DFT results

Formula; Case; Functional; Remark; Result
amorphous Al2O3 slab terminated by 7.2 F per nm²; "tricarbonyl(trimethylenemethane)ruthenium adsorbed on a full inhibitor layer of (dimethylamino)trimethylsilane (bound by SiMe3(NMe2) → SiMe3(NMe2)*; 0.9 per nm²), supercell area 1.11 nm², p_gas = 10 Pa"; transition-state theory on HSE06-D3(BJ)//r2SCAN+rVV10; "not checked against measurements; one patch of a glass that a learned potential made; the slab has a lower form; with estimated vibrations"; log10 θeq of the intact molecule at 250 °C, neglecting reactions -5.7
β-Si3N4(0001) with 6.0 Cl and 6.0 NH per nm²; reaction MoF6 → MoF5(Cl)* + F* (in which the surface's Si-Cl bond parts, with what it took from the surface in brackets), 1.50 nm² cell, gas at 10 Pa; transition-state theory on HSE06-D3(BJ)//r2SCAN+rVV10; "r2SCAN+rVV10 missed its lab check on sticking probabilities; a product has no bond to the surface, and might desorb"; "log10 of the site-normalized net reaction rate in s⁻¹ at 150 °C, with competing channels neglected -20.3; log10 of the site-normalized net reaction rate in s⁻¹ at 250 °C, with competing channels neglected -16.5; log10 of the site-normalized net reaction rate in s⁻¹ at 350 °C, with competing channels neglected -13.9; log10 of the site-normalized net reaction rate in s⁻¹ at 450 °C, with competing channels neglected -12.0"
NH2/H-terminated Si(100)-(2×1) (one of each per dimer, all NH2 on the same side of the dimer row); "reaction [C4H9S]* + MoCl5 → Cl* + [C4H9S]MoCl4 at a full inhibitor layer of butanethiol (bound by BuSH + NH2* → C4H9S* + NH3; 3.4 per nm²), supercell area 1.18 nm², p_gas = 10 Pa"; transition-state theory on rev-vdW-DF2//r2SCAN+rVV10; "not checked against measurements; with estimated vibrations"; "log10 of the site-normalized net reaction rate in s⁻¹ at 250 °C, with competing channels neglected -7.0; log10 of the site-normalized net reaction rate in s⁻¹ at 400 °C, with competing channels neglected -5.9; log10 of the site-normalized net reaction rate in s⁻¹ at 550 °C, with competing channels neglected -5.2"
bare Ru(0001) surface; "reaction HfCl4 → HfCl3* + Cl* at a full inhibitor layer of 1-octanethiol (bound by OctSH → C8H17S* + ½ H2; 5.7 per nm²), less one molecule per cell,, surface cell area 1.57 nm²"; optB88-vdW//r2SCAN+rVV10; "not checked against measurements; the reference layer relaxed to a lower form"; reaction energy from the separated reactants to the adsorbed products -1.01 eV
bare W(110) surface; "WF6 adsorbed on a full inhibitor layer of aniline (bound by aniline → C6H6N* + ½ H2; 2.7 per nm²), less one molecule per cell,, supercell area 1.48 nm², p_gas = 10 Pa"; transition-state theory on r2SCAN+rVV10; "not checked against measurements; with estimated vibrations"; log10 θeq of the intact molecule at 400 °C, neglecting reactions 0.0
clean TiN(100) surface; "reaction [C7H8N]* + Ru(EtCp)2 → EtCp* + [C7H8N]Ru(EtCp) (Ru(EtCp)2 = bis(ethylcyclopentadienyl)ruthenium) at a full inhibitor layer of p-toluidine (bound by toluidine → C7H8N* + ½ H2; 5.6 per nm²), supercell area 1.78 nm², p_gas = 10 Pa"; transition-state theory on r2SCAN+rVV10; "not checked against measurements; a surface atom is drawn up, over an unknown barrier; an inhibitor lifts off the surface, over an unknown barrier; from a constrained structure, not a true saddle; its electronic state is in doubt; the final products' energy is unknown; with estimated vibrations"; "log10 of the site-normalized net reaction rate in s⁻¹ at 150 °C, with competing channels neglected -97.0; log10 of the site-normalized net reaction rate in s⁻¹ at 250 °C, with competing channels neglected -78.7; log10 of the site-normalized net reaction rate in s⁻¹ at 350 °C, with competing channels neglected -66.2"
Ru(cymene)(chd)-dosed a-SiO2, 4.1 OH/nm², i.e. O-H* + Ru(cymene)(chd) → O-Ru(cymene)(chd·H)*; reaction Ru(cymene)(chd·H)* + H2 → Ru(chd·H)(H2)* + cymene (with further changes of bonds), supercell area 1.45 nm², p_gas = 10 Pa; transition-state theory on optB88-vdW//r2SCAN+rVV10; "not checked against measurements; one patch of a glass that a learned potential made; other bonds change too; the precursor's own reaction is doubtful; the slab has a lower form; with estimated vibrations"; "−kB d ln k_des/d(1/T) of the gaseous product at 250 °C 1.05 eV; 250 °C desorption rate constant of the gaseous product, as log10(k/s⁻¹) 7.5"
bare Mo(110) surface; "reaction MoF6 → MoF4* + F* + F* at a full inhibitor layer of 3-hexyne (bound by hexyne → C6H9* + ½ H2; 3.3 per nm²), supercell area 1.54 nm², p_gas = 10 Pa"; transition-state theory on optB88-vdW//r2SCAN+rVV10; "not checked against measurements; from a constrained structure, not a true saddle; other bonds change too; the adsorbed precursor is ionized, so this holds only at about one per cell; the inhibitors move aside, over an unknown barrier; the product can fall back, so it assumes a further step that takes 1 s; the top is only an upper limit; the top may be a constrained point on the way into the layer; with estimated vibrations"; "log10 of the site-normalized net reaction rate in s⁻¹ at 250 °C, with competing channels neglected -4.8; log10 of the site-normalized net reaction rate in s⁻¹ at 400 °C, with competing channels neglected -5.5; log10 of the site-normalized net reaction rate in s⁻¹ at 550 °C, with competing channels neglected -6.7"
bare Cu(111) surface; "reaction Ru(chd)(CO)3 → Ru(CO)3* + chd* (Ru(chd)(CO)3 = tricarbonyl(1,3-cyclohexadiene)ruthenium) at a full inhibitor layer of acetylacetone (enol) (bound by Hacac → C5H7O2* + ½ H2; 2.7 per nm²), less one molecule per cell,, surface cell area 1.48 nm²"; rev-vdW-DF2//r2SCAN+rVV10; "not checked against measurements; the inhibitors move aside, over an unknown barrier"; reaction energy from the separated reactants to the adsorbed products -0.60 eV
amorphous HfO2 with 6.7×10¹⁴ OH/cm²; "reaction O-H* + Y(MeCp)3 → O-Y(MeCp)2* + MeCpH (Y(MeCp)3 = tris(methylcyclopentadienyl)yttrium) at a full inhibitor layer of (dimethylamino)trimethylsilane (bound by SiMe3(NMe2) + H* → SiC3H9* + C2H7N; 2.5 per nm²), supercell area 1.19 nm², p_gas = 10 Pa"; transition-state theory on ωB97M-V//r2SCAN+rVV10; "not checked against measurements; a surface atom is drawn up, over an unknown barrier; one patch of a glass that a learned potential made; with estimated vibrations"; "−kB d ln k_des/d(1/T) of the gaseous product at 250 °C 0.59 eV; 250 °C desorption rate constant of the gaseous product, as log10(k/s⁻¹) 11.4"
hydroxylated (0001) surface of wurtzite ZnO with 5.6 bridging OH groups per nm²; "reaction [C6H5N]H* + Hf(NMe2)4 → [C6H5N]Hf(NMe2)3* + HNMe2 (Hf(NMe2)4 = tetrakis(dimethylamido)hafnium) at a full inhibitor layer of aniline (bound by aniline + OH* → C6H6N* + H2O; 4.9 per nm²), supercell area 1.44 nm², p_gas = 10 Pa"; transition-state theory on optB88-vdW//r2SCAN+rVV10; "not checked against measurements; from a constrained structure, not a true saddle; the polar slab has an unscreened field; with estimated vibrations"; log10 of the rate constant from the adsorbed state in s⁻¹ at 250 °C -66.6
wurtzite CoO(0001) with 5.7 bridging OH per nm² (a model of cobalt's native oxide); reaction O-H* + HfCp2Me2 → O-Hf(C5H5)Me2* + CpH (HfCp2Me2 = bis(cyclopentadienyl)dimethylhafnium), 1.40 nm² cell; HSE06-D3(BJ)//r2SCAN+rVV10; "r2SCAN+rVV10 missed its lab check on barriers; a lower path may exist"; "activation barrier from the adsorbed state 0.99 eV; apparent activation energy relative to the separated reactants 0.13 eV"
bare C54-TiSi2(001); "reaction C4H9S* → C4H9* + S* at a full inhibitor layer of butanethiol (bound by BuSH → C4H9S* + H*; 5.1 per nm²), 1.57 nm² cell"; optB88-vdW//r2SCAN+rVV10; "r2SCAN+rVV10 missed its lab check on layers' densities and losses; the slab has a lower form"; activation energy Ea 0.97 eV
native oxide of molybdenum, modeled as amorphous MoO3 with 4.1 OH per nm²; "reaction Ru(tmm)(CO)3 → Ru(tmm)(CO)2* + CO (Ru(tmm)(CO)3 = tricarbonyl(trimethylenemethane)ruthenium) at a full inhibitor layer of ethanol (bound by EtOH + OH* → C2H5O* + H2O; 3.4 per nm²), supercell area 1.46 nm², p_gas = 10 Pa"; transition-state theory on HSE06-D3(BJ)//r2SCAN+rVV10; "not checked against measurements; from a constrained structure, not a true saddle; one patch of a glass that a learned potential made; with estimated vibrations"; log10 of the rate constant from the adsorbed state in s⁻¹ at 250 °C -5.0
hydroxylated m-ZrO2(-111) with 4.5 bridging OH/nm²; "reaction [C4H9S]* + MoO2Cl2 → Cl* + [C4H9S]MoO2Cl* at a full inhibitor layer of butanethiol (bound by BuSH + OH* → C4H9S* + H2O; 3.0 per nm²), surface cell area 1.33 nm²"; rev-vdW-DF2//r2SCAN+rVV10; not checked against measurements; overall reaction energy, separated reactants to separated products 0.12 eV